DFT results

Crystal, Theory, Remark, Energy of the highest occupied state relative to the bulk valence-band top [eV], Lowest unoccupied level with respect to the bulk conduction band bottom [eV]
the Σ13 (320)[001] symmetric tilt grain boundary in diamond-cubic Si, DFT (r2SCAN), "from thin grains and few k-points, so it can be tenths of an eV off", 0.04, 0.03